First-principles data

PET-OMat-S (machine-learned potential) gives Co2HfSi2Ti in P2_1/m, #11 a min. optical phonon freq. at Γ (imag. as negative) of 108.8 cm⁻¹.
PET-OMAD-S (machine-learned potential) gives InN3Sc2 in Immm, #71 a min. optical phonon freq. at Γ (imag. as negative) of 143.2 cm⁻¹.
DFT-PBE gives a sheet of GaSbSe2Te (+1.5% biaxial strain in its plane) a min. optical phonon freq. at Γ (imag. as negative) of -32.17 cm⁻¹.
DFT (LDA) predicts that β-indium monoselenide ((0001) biaxial strain, ε = +1.6%) has a min. optical phonon freq. at Γ (imag. as negative) of 17.97 cm⁻¹.
PBE+D3(BJ) predicts that ordered In0.25Ga0.75Se in P3m1, #156 ([11-20] axis strained by +2.4%, remaining dimensions unchanged) has a min. optical phonon freq. at Γ (imag. as negative) of 18.68 cm⁻¹.
PET-OMat-S (machine-learned potential) predicts that AlBiGaSb in P3m1, #156 (+1.5% (0001) biaxial strain, out-of-plane dimension fixed) has a min. optical phonon freq. at Γ (imag. as negative) of 36.19 cm⁻¹.
DFT (LDA) predicts that ordered Ta0.5Nb0.5P in Imm2, #44 has a min. optical phonon freq. at Γ (imag. as negative) of 165.2 cm⁻¹.
EAM (force field) gives AgAuPd2 in Pmm2, #25 a min. optical phonon freq. at Γ (imag. as negative) of 66.60 cm⁻¹.
DFT-PBEsol gives Ga2N3Y in P2_1/m, #11 a min. optical phonon freq. at Γ (imag. as negative) of -88.15 cm⁻¹.
GFN1-xTB (tight binding) predicts that hexagonal close-packed titanium ([0001] axis strained by +2.25%, remaining dimensions unchanged) has a min. optical phonon freq. at Γ (imag. as negative) of 145.8 cm⁻¹.
DFT-PBEsol predicts that Cl6Na2Pt in Fm-3m, #225 has a min. optical phonon freq. at Γ (imag. as negative) of -81.01 cm⁻¹, a one-third of the trace of the high-frequency dielectric tensor of 3.620, a long-wavelength refractive index n_∞ averaged over polarisation directions of 1.903 and a n_e − n_o of 0.000.
DFT-PBEsol predicts that LaGa2 in P6/mmm has a min. optical phonon freq. at Γ (imag. as negative) of 61.56 cm⁻¹.
SevenNet-0 (machine-learned potential) gives HNaNb2O6 in R3, #146 a min. optical phonon freq. at Γ (imag. as negative) of -1549 cm⁻¹.
DFT-PBE predicts that tetragonal strontium carbide (-3% uniaxial strain parallel to [110]) has a min. optical phonon freq. at Γ (imag. as negative) of 170.2 cm⁻¹.
PET-OMat-S (machine-learned potential) gives Al4CoIr2Ni in P4/mmm, #123 a min. optical phonon freq. at Γ (imag. as negative) of 106.0 cm⁻¹.
PBE+D3(BJ) predicts that As2Se3 in C2/m has a min. optical phonon freq. at Γ (imag. as negative) of 52.99 cm⁻¹.
SevenNet-0 (machine-learned potential) gives antiperovskite Cr3GaN ((001) biaxial strain, ε = -2.4%) a min. optical phonon freq. at Γ (imag. as negative) of 36.70 cm⁻¹.
PET-OMat-S (machine-learned potential) gives WMoO6 in P4/mmm a min. optical phonon freq. at Γ (imag. as negative) of -320.2 cm⁻¹.
DFT-PBEsol gives ordered Mg0.75Zn0.25S in Pm-3m, #221 ((001) biaxial strain, ε = -1.5%) (remark: doubtful) a min. optical phonon freq. at Γ (imag. as negative) of -27.02 cm⁻¹.
DFT (r2SCAN) predicts that InGaN2 in P3m1 (+0.75% biaxial strain in the (0001) plane) has a min. optical phonon freq. at Γ (imag. as negative) of 111.3 cm⁻¹.
PET-OMat-S+D3(BJ) (machine-learned potential) gives ordered Ge0.5Si0.5O2 in Cmmm, #65 a min. optical phonon freq. at Γ (imag. as negative) of 146.8 cm⁻¹.
DFT-PBE gives C3Ge2Pb in P3m1, #156 a min. optical phonon freq. at Γ (imag. as negative) of 83.18 cm⁻¹.
MACE-MPA-0 (machine-learned potential) predicts that Zr3C2 in P63/mmc has a min. optical phonon freq. at Γ (imag. as negative) of -36.06 cm⁻¹.
PET-OMat-S (machine-learned potential) predicts that a 2D sheet of ordered In0.5Ga0.5Se (uniaxial ΔL/L_0 = +1.6% along the in-plane direction orthogonal to a shortest lattice vector) has a min. optical phonon freq. at Γ (imag. as negative) of 41.98 cm⁻¹.